First-principles data

crystal; space group; case; theory; result
SnSSe; P3m1; neutral Se monovacancy (V(Se)) (site 1 of 3), 36-site supercell; PBE+D3(BJ); "average displacement of first-nearest-neighbor atoms away from the defect site 0.008 Å; maximum change in position of a host atom 0.629 Å"
Ag5Pb2O6; P-31m; In incorporated on the Pb sublattice (In(Pb)), 1 in every 4 substituted; r2SCAN meta-GGA; "cell length a 5.895 Å; c lattice constant 6.430 Å; average nearest-neighbor distance at the 6-coordinate dopant site 2.189 Å; ΔV/V (per-atom volumes) -2.311 %"